First-principles data

Within r2SCAN+rVV10, a Ti atom (bonded to 4 F, and to O of the surface) of intact adsorbed TiF4 on low-cristobalite SiO₂ (101) facet carrying trimethylsilyloxy groups at 2.4/nm² and OH at 2.4/nm² (coverage 0.61 per nm²) (remark: one of several forms of this termination) is found to have a distance from Ti to its nearest bonded F neighbour of 1.76 Å, a largest bond length d(Ti–F) of 1.79 Å, a r(Ti_ads–O_surf) of 2.25 Å and a vertical distance above the highest heavy atom of the adsorbate-free surface of -1.5 Å.